Q: What does HSE06 give for the hydrogen interstitial in BaCaTe4 (P4/nbm)?
A: The transition level ε(−/+) measured from the VBM is 0.19 eV and the transition level ε(−/+) measured down from the CBM is 0.66 eV.

Q: What does HSE06 give for the fluorine-yttrium pair (F_O–Y_Hf) in HfZrO4 (Pc) (an ordered alloy)?
A: The transition level ε(0/+) measured from the VBM is 0.42 eV, the transition level ε(0/+) measured down from the CBM is 5.16 eV, the transition level ε(2−/0) measured from the VBM is 5.35 eV and the transition level ε(2−/0) measured down from the CBM is 0.23 eV.

Task: estimate the r²SCAN with HSE06 band edges result for lanthanum substituting for calcium in SrCa(CO3)2 (Pmc21) (remark: further charges may be stable).
Answer: transition level ε(−/+) measured from the VBM 5.06 eV and transition level ε(−/+) measured down from the CBM 1.73 eV

Task: estimate the DD-RSH-CAM result for S vacancy in Cd4Te2SeS (I-42m) (remark: further charges may be stable).
Answer: transition level ε(0/2+) measured from the VBM 1.20 eV and transition level ε(0/2+) measured down from the CBM 0.56 eV